Formula  Symmetry  Case  Method  Result
Cu4AgCo3  No. 8  +1.12% shear strain between [100] and [010]  DFT-r2SCAN  mean distance to the nearest neighbour 2.449 Å; shortest distance from Co to its first shell of neighbours 2.346 Å; longest distance from Co to its first shell of neighbours 2.794 Å
CrAsSiO  No. 59  spins 90° spiral  DFT-PBEsol  mean distance to the nearest neighbour 2.247 Å